Computed values

DFT-r2SCAN gives stannite-type CuZn2GaS4 (at T = 300 K) a frequency below which heat is carried in 100 nm grains (50%) of 61 cm-1 and a frequency below which heat is carried in 100 nm grains (90%) of 133 cm-1.

DFT-r2SCAN predicts that RuAsO4 (I4_1md, tetragonal) (at T = 300 K) has a frequency below which heat is carried in 100 nm grains (50%) of 122 cm-1 and a frequency below which heat is carried in 100 nm grains (90%) of 293 cm-1.

DFT-r2SCAN predicts that Mg4ZrN4 (P-1) (at 300 K) has a frequency below which heat is carried in 100 nm grains (50%) of 91 cm-1 and a frequency below which heat is carried in 100 nm grains (90%) of 260 cm-1.

r2SCAN+U gives FeHfSbO6 (P4_2nm, tetragonal) (at T = 600 K) a frequency below which heat is carried in 100 nm grains (50%) of 83 cm-1 and a frequency below which heat is carried in 100 nm grains (90%) of 269 cm-1.